Computed values

Calculations on a Cl atom (bonded to Si, and to Al of the surface; one of 2 alike) of intact adsorbed Si2Cl6 on bare (0001) surface of α-Al2O3 (adsorbed at an areal density of 0.73/nm²) with r2SCAN ΔSCF on r2SCAN+rVV10 geometries (remark: not checked against measurements; at best metastable, as a reacted form is lower) yield a Cl 2p3/2 binding energy shift relative to Cl bonded to Si in gas-phase Si2Cl6 of 0.16 eV, a Cl 2p3/2 XPS shift due to initial-state effects, relative to Si-bound Cl in Si2Cl6 vapor of 1.15 eV and a final-state contribution to the Cl 2p3/2 core-level shift relative to Cl bonded to Si in gas-phase Si2Cl6 of -0.99 eV.
With a collision-limit estimate on PBE0-D3(BJ), we obtain for the gas-phase reaction ZnCl(NHEt) → ZnCl + NHEt (remark: not checked against measurements) a log10(k∞,max/s⁻¹) at 200 °C of -14.5, a log10(k∞,max/s⁻¹) at 300 °C of -8.8 and a log10(k∞,max/s⁻¹) at 400 °C of -4.8.
Calculations on the reaction Ru(Me-amd)* → Ru(CH3NC(CH3)NCH2)* + H* on Ru/Si-terminated CsCl-type RuSi(110) (Me-amd: N,N'-dimethylacetamidinate) with r2SCAN+rVV10//rev-vdW-DF2 (remark: this method puts whole depositions too far uphill) yield a reaction energy for separately adsorbed reactants and products of 0.01 eV.
With ωB97M-V//ωB97X-D3(BJ), we obtain for gaseous TeMe(NCO) (name: (isocyanato)(methyl)tellurium) a Te(5p) character of the attached electron's orbital at the anion's equilibrium geometry of 72 %, a N(2p) character of the attached electron's orbital at the anion's equilibrium geometry of 12 %, an O(2p) character of the attached electron's orbital at the anion's equilibrium geometry of 5 % and an excess-electron orbital RMS radius (optimised anion) of 2.1 Å.
Calculations on SiFBrI → SiFI + Br (gas phase) with r2SCAN-D4//ωB97X-D3(BJ) (remark: not checked against measurements) yield a bond dissociation energy (BDE) at 0 K of 2.48 eV.
With r2SCAN+rVV10, we obtain for a shorted capacitor of polar (Pca21) ZrO2 (001) between C-ended TaC(111) electrodes (8 cation planes thick, rock-salt TaC strained to fit the film, abrupt single-domain model, polarization counted from cubic fluorite, at the interface that the polarization points away from) (remark: not checked against measurements; an electrode reconstructed) a number of contacts per unit area between film O and electrode C atoms of 5.0 per nm², a minimum O(film)–C(electrode) interatomic distance d_min of 1.32 Å, a mean contact distance d(O_film–C_electrode) of 1.35 Å, a number of contacts per unit area between film O and electrode Ta atoms of 6.3 per nm², a minimum O(film)–Ta(electrode) interatomic distance d_min of 2.14 Å and a mean contact distance d(O_film–Ta_electrode) of 2.23 Å.
Calculations on NiZnSb [F-43m, cubic] (r2SCAN-optimized geometry) with r²SCAN yield a G/A (ballistic) across (001) of 0.753 ×10¹⁵ S/m², a G/A (ballistic) across (110) of 0.741 ×10¹⁵ S/m² and a G/A (ballistic) across (111) of 0.783 ×10¹⁵ S/m².
Calculations on an O atom (bonded to 1 Si at 1.67 Å and 2 Zr at 2.18 Å; 0.6 Å into the amorphous Hf0.5Zr0.5O2 from the interface) in a stack of amorphous Hf0.5Zr0.5O2 on amorphous SiO2 with HSE (remark: one small model of the interface) yield an IAO atomic charge of oxygen in the electronic ground state of -0.87 e.